Calculated properties

Within r²SCAN+D3(BJ), a sheet of monoclinic Mg2NiBr6 [C2/m] (1-layer slab) is found to have a valence band maximum below the vacuum level of 7.0 eV.
Within MS-PBEl, TiC [P63/mmc] is found to have a calculated bandgap energy of 0.0 eV.